wurtzite aluminum nitride, Al-site Pt, charge -1, spin 1, about Cs symmetry, nucleus: Al with 4 N at 1.89 to 1.90 Å, 4.95 Å from the atom with the most spin / r2SCAN on HSE06 geometries (remark: the isotropic part lacks core polarization) / ²⁷Al Fermi contact coupling A$_{iso}$ 9.05 MHz / ²⁷Al dipolar hyperfine coupling b (A$_∥$ = a$_{iso}$ + 2b) 0.91 MHz
sapphire (alumina), Hf-Hf pair (Hf$_{Al}$–Hf$_{Al}$), charge -1, spin 1/2, about Ci symmetry, nucleus: Al with 6 O at 1.83 to 1.99 Å, 3.23 Å from the atom with the most spin, mean of 2 alike / r2SCAN on HSE06 geometries (remark: the isotropic part lacks core polarization) / ²⁷Al Fermi contact coupling A$_{iso}$ 20.6 MHz / ²⁷Al dipolar hyperfine coupling b (A$_∥$ = a$_{iso}$ + 2b) 0.39 MHz